Computed values

The (010) facet of AlInBSb3 (Imm2, no. 44) (4.2 Å thick film) was studied in PBEsol, where its specific surface energy equals 0.47 J m-2.
The (110) facet of Pd5Hf3 (P4/mmm, no. 123) (12.0 Å thick film) was studied in PBEsol, where its specific surface energy equals 1.72 J m-2.
The (11-20) facet of ordered Ga0.25Al0.75As0.5Sb0.5 (P3m1, no. 156) (10.4 Å thick film) was studied in HSE06, where its specific surface energy equals 0.52 J m-2.
Within PET-OMAD-S (machine-learned potential), the (11-20) surface of RbIrTe2 (R-3m) (4.1 Å film) is found to have a specific surface energy of 0.48 J m-2.
The (100) surface of Y5SnSe4 (I4/m) (9.2 Å film) was studied in HSE06 (remark: doubtful: it includes the strain energy of another functional's geometry), where its specific surface energy equals 0.74 J m-2.
Within HSE06, the (100) facet of TlAuS2 (P4/mbm, no. 127) (14.8 Å thick film) is found to have a specific surface energy of 0.11 J m-2.
Within PET-OMAD-S (machine-learned potential), the (110) facet of AuYCaGe (F-43m, no. 216) (7.5 Å thick film) is found to have a specific surface energy of 0.81 J m-2.
The (11-20) surface of SrPb2Te3 (P-3m1) (11.5 Å film) was studied in HSE06, where its specific surface energy equals 0.44 J m-2.
The (010) facet of RaN2 (C2/c, no. 15) (6.7 Å thick film) was studied in rMS-RPBEl (remark: doubtful: it includes the strain energy of another functional's geometry), where its specific surface energy equals 0.39 J m-2.
Within PET-OMat-S (machine-learned potential), the (11-20) facet of ordered Ga0.25Al0.75P0.25Sb0.75 (R3m, no. 160) (10.6 Å thick film) is found to have a specific surface energy of 0.47 J m-2.
Within HSE06, the (110) facet of CuPdSc2 (P4/mmm, no. 123) (9.2 Å thick film) (remark: doubtful: it includes the strain energy of another functional's geometry) is found to have a specific surface energy of 1.24 J m-2.
Within HISS, the (001) facet of MnV10 (C2/m, no. 12) (14.6 Å thick film) (remark: doubtful: it includes the strain energy of another functional's geometry) is found to have a specific surface energy of 2.84 J m-2.